1. acetylacetonate (acac) adlayer on Ir(100), 1.19 nm² cell, acac: acetylacetonate: rev-vdW-DF2 (remark: not checked against measurements) adlayer formation energy per adsorbate at 0.8 nm⁻², from CH4(g), H2O(g) and H2(g) 3.57 eV, adlayer formation energy per adsorbate at 1.7 nm⁻², from CH4(g), H2O(g) and H2(g) 3.43 eV, adlayer formation energy per adsorbate at 2.5 nm⁻², from CH4(g), H2O(g) and H2(g) 3.92 eV, adlayer formation energy per adsorbate at 3.4 nm⁻², from CH4(g), H2O(g) and H2(g) 4.23 eV, adlayer formation energy per adsorbate at 5.0 nm⁻², from CH4(g), H2O(g) and H2(g) 5.12 eV
2. MoC (space group P-6m2), Mn migration by the vacancy mechanism, on C's site, paired with a vacancy of C: r²SCAN (remark: this method missed its lab check) Q at fixed vacancy concentration 2.39 eV
3. a-SiOₓ with x = 1.75 and one extra Rh atom, charge -1, Fermi level at mid-gap, mean over cells' lowest sites: DD-PBE0 on r²SCAN geometries (remark: not checked against measurements; the glass is a bond-switching model) solution energy relative to an isolated Rh atom -1.04 eV
4. OH/H-terminated Si(100)-(2×1) (one of each per dimer, all OH on the same side of the dimer row), N atom (in C16H41HfN4; bonded to 2 C and Hf; one of 3 alike) of reacted Hf(NEt2)4 (turned into C16H41HfN4 (with H from the slab, on O)), coverage 0.42 per nm²: r²SCAN ΔSCF on r²SCAN+rVV10 geometries (remark: its lab check passed, but had no case like this; the surface is metastable, as it has a lower form; other products may be lower) BE(N 1s) relative to E_vac of the surface prior to adsorption (single-line experimental calibration) 402.05 eV
5. cubic ScAl (space group Pm-3m, No. 221), Fe_Sc, rich limits set by the pure elements or spontaneous vacancies, ignoring other compounds: optB86b-vdW on r²SCAN geometries (remark: not checked against measurements; may not be converged with the cell's size) Fe impurity formation energy in the Sc-rich limit, referenced to bulk Fe 1.36 eV, Fe impurity formation energy in the Al-rich limit, referenced to bulk Fe 0.40 eV
6. trigonal tantalum heminitride (space group P-31m, No. 162), Be_Ta: PBEsol on r²SCAN geometries (remark: not checked against measurements) defect formation energy of dissolved Be, chemical potentials fixed by bulk Be and bulk Ta 2.30 eV
7. Si0.5Ge0.5(100)-2×1 with 1 ML of H (one on every dimer atom), C atom (in C6H18N3Ti; bonded to 3 H and N; one of 6 alike) of the adsorbed product of the step Si-H* + Ti(NMe2)4 → Si-Ti(NMe2)3* + HNMe2, coverage 0.82 per nm²: PBEsol ΔSCF on r²SCAN+rVV10 geometries (remark: not checked against measurements; one random arrangement of the alloy; the product may have lower forms) core-level C 1s binding-energy shift relative to C bonded to 3 H and N in gaseous Ti(NMe2)4, a mean over 8 such atoms -0.59 eV
8. reaction Ti(CH3CH(CH3)O)2* + H* → Ti(CH3CH(CH3)O)* + CH3CH(CH3)OH* on Si/Ti-terminated Ti5Si3(0001): harmonic transition-state theory on r²SCAN+rVV10//rev-vdW-DF2 (remark: the same calculation in rev-vdW-DF2 missed its lab check on barriers; run without spin, with rev-vdW-DF2's change with spin added; the program warned about an electronic state) log₁₀(k_1/s⁻¹), forward step, per site with θ = 1 for each adsorbed reactant, T = 200 °C -21.6, log₁₀(k_1/s⁻¹), forward step, per site with θ = 1 for each adsorbed reactant, T = 300 °C -15.4, log₁₀(k_1/s⁻¹), forward step, per site with θ = 1 for each adsorbed reactant, T = 400 °C -11.0, log10 of the reverse rate coefficient in s⁻¹ per surface site at 300 °C, for unit coverages of the reacting species 7.4